First-principles data

Zn₃S₂Te (I-4m2, No. 119) was studied in r²SCAN, where its electron effective mass equals 0.17 m_e.